Calculated properties

* elementary step AlH(CH₃)₂I* + TiI₃* → Ti(CH₃)I₃* + AlH(CH₃)I* on Al-terminated Al₃Ti(110): rev-vdW-DF2 (remark: this method missed its lab check; a bond is so stretched that an adsorbate may be little more than its pieces) ETS − EIS, with the reactants adsorbed separately as the initial state 0.61 eV
* reaction CH₃C(O)CHCCH₂* + O* → CH₃C(O)CHCCH* + OH* on the Mo(321) surface: RPBE//rev-vdW-DF2 ETS − EIS, with the reactants adsorbed separately as the initial state 1.09 eV
* the reaction CoCl2* + SiH3* → CoCl* + SiH3Cl* on Co/Si-terminated CoSi(100): RPBE//rev-vdW-DF2 ETS − EIS, with the reactants adsorbed separately as the initial state 0.75 eV
* the reaction Si3H8* + Cl* → SiH3SiH2SiH2* + HCl* on Ni-terminated δ-Ni2Si(100) (axes b < a < c): RPBE//rev-vdW-DF2 (remark: an adsorbate has partly split; only an estimate, as no saddle converged) ETS − EIS, with the reactants adsorbed separately as the initial state 1.32 eV